First-principles data

Calculations on the etch step (*O)2SiF2 + Cl(g) → (*O)SiClF2 + *O• (Cl• breaking the Si-O back bond, from the Si side; once the site has reacted with 1 HF) on a-SiO2 surface, F surface density 4.1 nm⁻² (Si site with initial d(Si–F) = 1.56, 1.57 Å and d(Si–O) = 1.60, 1.60 Å, 1.45 nm² supercell) with transition-state theory on HSE06-D3(BJ)//r2SCAN+rVV10 (remark: this method missed its lab check on barriers; one patch of a glass that a learned potential made; one site of one small amorphous model; semilocal DFT tends to lower or remove radicals' barriers; the surface is metastable, as it has a lower form) yield a log10 of the first-order rate constant in s⁻¹ for reaction of the adsorbed reactant at 25 °C of -11.8, a log10 of the first-order rate constant in s⁻¹ for reaction of the adsorbed reactant at 250 °C of -1.7 and a log10 of the first-order rate constant in s⁻¹ for reaction of the adsorbed reactant at 600 °C of 3.7.